With scalar-relativistic r2SCAN, we obtain for an isolated pair of neutral C and Os atoms (lowest electronic state found, head-on collision, by centre-of-mass energy) (remark: not checked against measurements; lacks spin-orbit coupling, which matters here) a distance of closest approach r$_0$ at E = 1 eV of 1.276 Å, a distance of closest approach r$_0$ at E = 3 eV of 1.244 Å, a distance of closest approach r$_0$ at E = 10 eV of 1.162 Å, a distance of closest approach r$_0$ at E = 30 eV of 1.029 Å and a distance of closest approach r$_0$ at E = 100 eV of 0.835 Å.

With scalar-relativistic CCSD(T), we obtain for an isolated pair of neutral O and Mn atoms (lowest electronic state found, head-on collision, by centre-of-mass energy) (remark: not checked against measurements) a distance of closest approach r$_0$ at E = 1 eV of 1.281 Å, a distance of closest approach r$_0$ at E = 3 eV of 1.232 Å, a distance of closest approach r$_0$ at E = 10 eV of 1.108 Å, a distance of closest approach r$_0$ at E = 30 eV of 0.934 Å, a distance of closest approach r$_0$ at E = 100 eV of 0.723 Å and a distance of closest approach r$_0$ at E = 300 eV of 0.551 Å.

Calculations on a free pair of neutral sulfur and lutetium atoms (lowest state found, impact parameter b = 0, vs. E$_{cm}$) with scalar-relativistic PBE0 (remark: not checked against measurements) yield a distance of closest approach r$_0$ at E = 1000 eV of 0.573 Å and a distance of closest approach r$_0$ at E = 3000 eV of 0.4046 Å.

With scalar-relativistic Hartree-Fock, we obtain for a free pair of neutral rhodium and indium atoms (lowest state found, impact parameter b = 0, vs. E$_{cm}$) (remark: not checked against measurements) a distance of closest approach r$_0$ at E = 3 eV of 2.025 Å, a distance of closest approach r$_0$ at E = 10 eV of 1.769 Å, a distance of closest approach r$_0$ at E = 30 eV of 1.511 Å, a distance of closest approach r$_0$ at E = 100 eV of 1.217 Å, a distance of closest approach r$_0$ at E = 300 eV of 0.953 Å and a distance of closest approach r$_0$ at E = 1000 eV of 0.706 Å.

With scalar-relativistic ωB97M-V, we obtain for a free pair of neutral boron and technetium atoms (lowest state found, impact parameter b = 0, vs. E$_{cm}$) (remark: not checked against measurements) a distance of closest approach r$_0$ at E = 1 eV of 1.323 Å, a distance of closest approach r$_0$ at E = 3 eV of 1.273 Å, a distance of closest approach r$_0$ at E = 10 eV of 1.161 Å, a distance of closest approach r$_0$ at E = 30 eV of 1.003 Å, a distance of closest approach r$_0$ at E = 100 eV of 0.784 Å and a distance of closest approach r$_0$ at E = 300 eV of 0.578 Å.

With scalar-relativistic PBE0, we obtain for a free pair of neutral beryllium and manganese atoms (lowest state found, impact parameter b = 0, vs. E$_{cm}$) (remark: not checked against measurements) a distance of closest approach r$_0$ at E = 1000 eV of 0.2877 Å and a distance of closest approach r$_0$ at E = 3000 eV of 0.1709 Å.

Calculations on an isolated pair of neutral Al and Ag atoms (lowest electronic state found, head-on collision, by centre-of-mass energy) with scalar-relativistic CCSD(T) (remark: not checked against measurements) yield a distance of closest approach r$_0$ at E = 1000 eV of 0.525 Å and a distance of closest approach r$_0$ at E = 3000 eV of 0.3546 Å.

Calculations on an isolated pair of neutral B and Y atoms (lowest electronic state found, head-on collision, by centre-of-mass energy) with scalar-relativistic MP2 (remark: not checked against measurements) yield a distance of closest approach r$_0$ at E = 1000 eV of 0.3742 Å and a distance of closest approach r$_0$ at E = 3000 eV of 0.2273 Å.

Calculations on an isolated pair of neutral Si and Sr atoms (lowest electronic state found, head-on collision, by centre-of-mass energy) with scalar-relativistic MP2 (remark: not checked against measurements) yield a distance of closest approach r$_0$ at E = 1000 eV of 0.515 Å and a distance of closest approach r$_0$ at E = 3000 eV of 0.3378 Å.

With scalar-relativistic Hartree-Fock, we obtain for a free pair of neutral beryllium and strontium atoms (lowest state found, impact parameter b = 0, vs. E$_{cm}$) (remark: not checked against measurements) a distance of closest approach r$_0$ at E = 1000 eV of 0.3448 Å and a distance of closest approach r$_0$ at E = 3000 eV of 0.2011 Å.

With scalar-relativistic Hartree-Fock, we obtain for an isolated pair of neutral Ar and Fe atoms (lowest electronic state found, head-on collision, by centre-of-mass energy) (remark: not checked against measurements) a distance of closest approach r$_0$ at E = 1000 eV of 0.4844 Å and a distance of closest approach r$_0$ at E = 3000 eV of 0.3245 Å.

Calculations on a free pair of neutral calcium and scandium atoms (lowest state found, impact parameter b = 0, vs. E$_{cm}$) with scalar-relativistic CCSD(T) (remark: not checked against measurements; less sure, as one determinant describes the pair poorly) yield a distance of closest approach r$_0$ at E = 3 eV of 2.090 Å.